Formula, Space group, System, Theory, Remark, ΔEf [eV]
ZnGeN2, R3m, "neutral N interstitial, 28-atom cell, from the pure elements", PBEsol, -, 3.2
NiCo4Si10, #12, "Vac_Si^{×} (site 3 of 5), pure-element reservoirs, 45-atom supercell", r2SCAN, -, 2.3
C15 Ir2Y, #227, "H_i^{×}, 24-atom host supercell, Y-rich regime", r2SCAN, -, 0.4
kyawthuite (BiSbO4), C2/c, "neutral Sb-on-Bi antisite, 36-atom cell, from the pure elements", SevenNet-l3i5 (machine-learned potential), -, -0.1
Al2PAs, #160, "P_Al^{×} (next to 3 As and 1 P), pure-element reservoirs, 64-atom supercell", r2SCAN, -, 3.3
MoW3Si8, #10, "Vac_W^{×} (site 1 of 2), pure-element reservoirs, 24-atom supercell", PBEsol, -, 3.3
SnSi3C2Ge2, #156, "Ge_Sn^{×}, pure-element reservoirs, 32-atom supercell", PET-OMAD-S (machine-learned potential), -, -0.2
HfMgB4, #47, "Mg_Hf^{×}, pure-element reservoirs, 24-atom supercell", TPSS, doubtful: it includes the strain energy of another functional's geometry, 2.6
L12 PtFe3, -, "Vac_Fe^{×}, 32-atom host supercell, Fe-rich regime", PBEsol, -, 1.7
InSc4N5, #166, "In_Sc^{×} (site 2 of 2), pure-element reservoirs, 30-atom supercell", r2SCAN+rVV10, doubtful: it includes the strain energy of another functional's geometry, 4.6
ReSTe, #119, "Vac_Re^{×}, pure-element reservoirs, 24-atom supercell", LDA, doubtful: it includes the strain energy of another functional's geometry, 2.4
GaInTe2, #166, "Ga_i^{×}, pure-element reservoirs, 28-atom supercell", PET-OMAD-S (machine-learned potential), -, 0.9